DFT results

[the Boltzmann equation for a metal (r²SCAN, scaled by Ziman's formula, with PBEsol's spin-orbit correction)] IrO3 (R-3c): phonon contribution to the resistivity at 77 K from Ziman's formula with the r2SCAN functional and any spin-orbit coupling (SOC) correction = 2.92 uOhm cm
[HSE06] Pd₂InSe₃ (#164): calculated VBM–CBM gap = 0.00 eV